Simulation summary

[r2SCAN meta-GGA] Ag2Cr3NiSe8 [R-3m, #166], (10-11) surface plane, terminated by half a layer of Cr over Ag: site-projected magnetic moment of the outermost Cr atoms = 3.06 μB
[r2SCAN meta-GGA] AsNpSe [P2_1/m, #11], (001) surface plane, terminated by Se over Np: site-projected magnetic moment of the outermost Np atoms = 3.71 μB
[r2SCAN+U] KCrV2O7 [P2/c], (210) surface, ending in O over O and O: site-projected magnetic moment of the outermost Cr atoms = 2.33 μB
[r2SCAN meta-GGA] CaMn2P2 [P-3m1, #164], (0001) surface plane, terminated by half a layer of Ca over P (remark: The ionisation energy lies outside the usual range, so it may be wrong): site-projected magnetic moment of the outermost Mn atoms = 3.82 μB